Calculations on L21 ScPd2Al (110) (11.1 Å slab) with HSE06 yield a density of states within about 0.2 eV of the Fermi level of 0.475 states/eV per atom.

Calculations on Ba6Mg2In (100) in Fmmm (12.1 Å slab) with r²SCAN+SOC yield a density of states within about 0.2 eV of the Fermi level of 1.037 states/eV per atom.

With r2SCAN, we obtain for neutral interstitial O in Mo2Si in I4/mcm (periodic cell with 24 atoms) a largest shift of a host atom of 0.240 Å.

With PBEsol, we obtain for Pb4MgSe5 in I4 an energy of formation of -0.66 eV per atom.

Calculations on Sc2SnN in P6_3/mmc with SevenNet-0 (machine-learned potential) yield an energy of formation of -1.32 eV per atom.

With PBEsol, we obtain for a Sb-on-Sn substitution (site 4 of 4) in Au2InSn3 in P-6m2 (sublattice concentration 1/18) a density of states within about 0.4 eV of the Fermi level of 0.438 states/eV per atom.

With MACE-MPA-0 (machine-learned potential), we obtain for Sr2Cu3O5 in Cmmm a volume of 13.6 Å³ per atom.

With TM, we obtain for an atomically thin sheet of In8S11Br (remark: doubtful) a work function of 4.12 eV.